Compound  Space group  Functional  Remark  Mixing energy relative to GeSiN2O and ZrSiN2O in the Cm structure [meV/atom]
ZrGeSi2N4O2  P1, triclinic  GGA-PBE  doubtful: it includes the strain energy of another functional's geometry  23.88